## MoSSe (space group P-6m2), point defect P$_{S}$, P doping level: 12.5%
r2SCAN+D3(BJ) results
remark: doubtful: the k-mesh, or the interpolation on it, may be too coarse
average distance from the dopant site to its 3 nearest neighbors: 2.421 Å

## ordered Hf$_{0.5}$Ti$_{0.5}$VO$_4$ (space group Immm), point defect N$_{O}$ (next to 1 Ti and 2 V), N doping level: 12.5%
PBEsol results
remark: doubtful
average distance from the dopant site to its 3 nearest neighbors: 2.028 Å

## ordered Ge$_{0.25}$Si$_{0.75}$O$_2$ (space group P2/m), point defect P$_{O}$ (site 1 of 4), P doping level: 12.5%
PBEsol results
average distance from the dopant site to its 3 nearest neighbors: 2.398 Å
volumetric strain based on volume per atom: 37.10 %

## ordered W$_{0.5}$Mo$_{0.5}$Se$_{0.5}$Te$_{1.5}$ (space group P3m1), point defect Sb$_{Te}$ (site 3 of 3), sublattice concentration 1/12
rev-vdW-DF2 results
remark: doubtful
average distance from the dopant site to its 3 nearest neighbors: 2.778 Å